DFT results

At the r2SCAN with a full core hole level, an O atom (neighbours Ga at 1.84 Å (which has 4 O), Ga at 1.93 Å (6 O), Ga at 1.93 Å (5 O); 3.26 Å from the defect) at an O vacancy (charge 0; the missing O was bonded to 1 In and 3 Ga; nearest metals Ga at 1.3 Å, In at 2.2 Å, Ga at 2.4 Å, Ga at 3.0 Å and In at 3.5 Å) in a-InGaO (In:Ga = 1:5) (remark: such values missed their lab check; a learned potential made the glass) shows a shift of the onset of the O K-edge absorption (relative to the same atom without the defect) of -0.31 eV and a shift of the centroid of the O K-edge absorption (relative to the same atom without the defect) of 0.43 eV.

At the r2SCAN with half a core hole level, an O atom (of a hydroxyl; neighbours Ga at 2.10 Å (which has 5 O), In at 2.19 Å (6 O), In at 2.28 Å (6 O); H at 0.975 Å; 0.98 Å from the defect) at interstitial H (charge +1; as a hydroxyl; nearest metals In at 2.5 Å, Ga at 2.7 Å, In at 2.7 Å, In at 2.8 Å and Ga at 2.9 Å) in amorphous In-Ga oxide (In:Ga = 1:1) (remark: such values missed their lab check; a learned potential made the glass) shows a shift of the onset of the O K-edge absorption (relative to the same atom without the defect) of 2.30 eV and a shift of the centroid of the O K-edge absorption (relative to the same atom without the defect) of 1.20 eV.

According to LAK with a full core hole on r2SCAN geometries, an O atom (neighbours Ga at 1.88 Å (which has 4 O), Zn at 1.97 Å (4 O), In at 2.05 Å (5 O); 2.72 Å from the defect) at an O vacancy (charge 0; the missing O was bonded to 1 In and 2 Ga; nearest metals Ga at 1.5 Å, In at 1.9 Å, Ga at 2.2 Å, Ga at 3.4 Å and Ga at 3.5 Å) in amorphous In-Ga-Zn oxide (In:Ga:Zn = 3:2:1) (remark: such values missed their lab check; a learned potential made the glass) has a shift of the onset of the O K-edge absorption (relative to the same atom without the defect) of -0.02 eV and a shift of the centroid of the O K-edge absorption (relative to the same atom without the defect) of -0.15 eV.

At the r2SCAN with half a core hole level, an O atom (of a hydroxyl; neighbours Ga at 1.88 Å (which has 4 O), Zn at 2.09 Å (4 O), Zn at 2.39 Å (4 O); H at 0.974 Å; 0.97 Å from the defect) at interstitial H (charge +1; as a hydroxyl; nearest metals Zn at 2.6 Å, Ga at 2.6 Å, Zn at 2.7 Å, In at 2.8 Å and In at 3.2 Å) in a-InGaZnO4 obtained at a quenching rate of 3 K ps⁻¹ (remark: such values missed their lab check; a learned potential made the glass; includes a lasting rearrangement of the glass) shows a shift of the onset of the O K-edge absorption (relative to the same atom without the defect) of 1.97 eV and a shift of the centroid of the O K-edge absorption (relative to the same atom without the defect) of 1.20 eV.

According to LAK with a full core hole on r2SCAN geometries, an O atom (neighbours Ga at 1.83 Å (which has 4 O), Ga at 1.94 Å (5 O), Zn at 2.25 Å (5 O), In at 2.38 Å (6 O); 2.39 Å from the defect) at an O vacancy (charge +2; the missing O was bonded to 2 Ga and 1 Zn; nearest metals Zn at 1.6 Å, Ga at 2.4 Å, Ga at 2.7 Å, Zn at 3.5 Å and Ga at 3.5 Å) in a-InGaZnO (In:Ga:Zn = 2:3:1) (remark: such values missed their lab check; a learned potential made the glass) has a shift of the onset of the O K-edge absorption (relative to the same atom without the defect) of 0.08 eV and a shift of the centroid of the O K-edge absorption (relative to the same atom without the defect) of -0.36 eV.

At the r2SCAN with half a core hole level, the O atom (of those within 4 Å) whose 1s level changes most at an O vacancy (charge 0) in a-InGaZnO (In:Ga:Zn = 4:1:1) (remark: such values missed their lab check; a learned potential made the glass; some sites may ionize in a larger cell; some sites aren't minima in HSE06; some sites include a lasting rearrangement of the glass) shows a shift of the onset of the O K-edge absorption (relative to the same atom without the defect, mean over the 3 sites where it's bonded to 3 In) of -0.24 eV, a shift of the onset of the O K-edge absorption (relative to the same atom without the defect, mean over the 3 sites where it's bonded to 3 In and 1 Zn) of -0.88 eV, a shift of the onset of the O K-edge absorption (relative to the same atom without the defect, mean over the 6 sites where it's bonded to 4 In) of -0.51 eV, a shift of the centroid of the O K-edge absorption (relative to the same atom without the defect, mean over 25 sites) of -0.21 eV, a shift of the centroid of the O K-edge absorption (relative to the same atom without the defect, lowest of 25 sites) of -0.47 eV and a shift of the centroid of the O K-edge absorption (relative to the same atom without the defect, highest of 25 sites) of 0.14 eV.

According to r2SCAN with a full core hole, the O atom (of those within 4 Å) whose 1s level changes most at an O vacancy (charge 0) in a-InGaZnO (In:Ga:Zn = 1:2:1) (remark: such values missed their lab check; a learned potential made the glass; some sites include a lasting rearrangement of the glass) has a shift of the onset of the O K-edge absorption (relative to the same atom without the defect, mean over 32 sites) of -0.27 eV, a shift of the onset of the O K-edge absorption (relative to the same atom without the defect, lowest of 32 sites) of -1.20 eV, a shift of the onset of the O K-edge absorption (relative to the same atom without the defect, highest of 32 sites) of 0.25 eV, a scatter (1σ) of the shift of the onset of the O K-edge absorption (over 32 sites) of 0.30 eV, a shift of the onset of the O K-edge absorption (relative to the same atom without the defect, mean over the 7 sites where it's bonded to 2 Ga and 1 Zn) of -0.13 eV and a shift of the onset of the O K-edge absorption (relative to the same atom without the defect, mean over the 3 sites where it's bonded to 2 In and 1 Ga) of -0.39 eV.

According to LAK with a full core hole on r2SCAN geometries, an O atom (neighbours Zn at 1.84 Å (which has 3 O), Zn at 1.89 Å (4 O), Zn at 1.94 Å (4 O); 2.89 Å from the defect) at an O vacancy (charge 0; the missing O was bonded to 1 Ga and 2 Zn; nearest metals Ga at 1.6 Å, Zn at 1.7 Å, Zn at 2.4 Å, Zn at 2.8 Å and Zn at 2.8 Å) in a-GaZnO (Ga:Zn = 1:5) (remark: such values missed their lab check; a learned potential made the glass) has a shift of the onset of the O K-edge absorption (relative to the same atom without the defect) of -0.38 eV and a shift of the centroid of the O K-edge absorption (relative to the same atom without the defect) of 0.02 eV.

According to r2SCAN with a full core hole, the O atom (of those within 4 Å) whose 1s level changes most at an O vacancy (charge 0) in a-InGaO (In:Ga = 2:1) (remark: such values missed their lab check; a learned potential made the glass; some sites may ionize in a larger cell; some sites aren't minima in HSE06; some sites include a lasting rearrangement of the glass) has a shift of the onset of the O K-edge absorption (relative to the same atom without the defect, mean over the 8 sites where it's bonded to 3 In and 1 Ga) of -0.34 eV, a shift of the onset of the O K-edge absorption (relative to the same atom without the defect, mean over the 3 sites where it's bonded to 4 In) of -0.29 eV, a shift of the onset of the O K-edge absorption (relative to the same atom without the defect, mean over the 5 sites where it's bonded to 1 In and 2 Ga) of 0.16 eV, a shift of the centroid of the O K-edge absorption (relative to the same atom without the defect, mean over 29 sites) of -0.08 eV, a shift of the centroid of the O K-edge absorption (relative to the same atom without the defect, lowest of 29 sites) of -0.33 eV and a shift of the centroid of the O K-edge absorption (relative to the same atom without the defect, highest of 29 sites) of 0.20 eV.

At the LAK with a full core hole on r2SCAN geometries level, an O atom (of a hydroxyl; neighbours Ga at 1.86 Å (which has 4 O), Zn at 2.00 Å (4 O); H at 0.975 Å; 0.97 Å from the defect) at interstitial H (charge +1; as a hydroxyl; nearest metals Ga at 2.4 Å, Zn at 2.4 Å, Ga at 2.9 Å, Zn at 3.0 Å and In at 3.3 Å) in amorphous In-Ga-Zn oxide (In:Ga:Zn = 2:1:2) (remark: such values missed their lab check; a learned potential made the glass) shows a shift of the onset of the O K-edge absorption (relative to the same atom without the defect) of 2.34 eV and a shift of the centroid of the O K-edge absorption (relative to the same atom without the defect) of 1.51 eV.

According to r2SCAN with half a core hole, an O atom (neighbours Ga at 1.85 Å (which has 4 O), Zn at 1.93 Å (4 O), Zn at 2.09 Å (3 O), Zn at 2.13 Å (3 O); 3.22 Å from the defect) at an O vacancy (charge 0; the missing O was bonded to 1 Ga and 3 Zn; nearest metals Zn at 1.5 Å, Zn at 1.6 Å, Zn at 1.9 Å, Ga at 1.9 Å and Zn at 3.7 Å) in a-GaZnO (Ga:Zn = 1:1) (remark: such values missed their lab check; a learned potential made the glass) has a shift of the onset of the O K-edge absorption (relative to the same atom without the defect) of 0.05 eV and a shift of the centroid of the O K-edge absorption (relative to the same atom without the defect) of 0.31 eV.

At the r2SCAN with half a core hole level, the O atom (of those within 4 Å) whose 1s level changes most at an O vacancy (charge +2) in a-GaZnO (Ga:Zn = 2:1) (remark: such values missed their lab check; a learned potential made the glass; some sites include a lasting rearrangement of the glass) shows a shift of the onset of the O K-edge absorption (relative to the same atom without the defect, mean over the 9 sites where it's bonded to 3 Ga) of 0.29 eV, a shift of the onset of the O K-edge absorption (relative to the same atom without the defect, mean over the 3 sites where it's bonded to 3 Ga and 1 Zn) of -0.51 eV, a shift of the onset of the O K-edge absorption (relative to the same atom without the defect, mean over the 3 sites where it's bonded to 1 Ga and 3 Zn) of 0.08 eV, a shift of the centroid of the O K-edge absorption (relative to the same atom without the defect, mean over 34 sites) of -0.16 eV, a shift of the centroid of the O K-edge absorption (relative to the same atom without the defect, lowest of 34 sites) of -0.98 eV and a shift of the centroid of the O K-edge absorption (relative to the same atom without the defect, highest of 34 sites) of 0.53 eV.

At the r2SCAN with half a core hole level, an O atom (of a hydroxyl; neighbours In at 2.27 Å (which has 5 O), In at 2.39 Å (6 O), In at 2.43 Å (6 O); H at 0.976 Å; 0.98 Å from the defect) at interstitial H (charge +1; as a hydroxyl; nearest metals In at 2.4 Å, In at 2.5 Å, In at 2.6 Å, In at 2.8 Å and In at 3.3 Å) in a-InZnO (In:Zn = 5:1) (remark: such values missed their lab check; a learned potential made the glass) shows a shift of the onset of the O K-edge absorption (relative to the same atom without the defect) of 2.01 eV and a shift of the centroid of the O K-edge absorption (relative to the same atom without the defect) of 1.06 eV.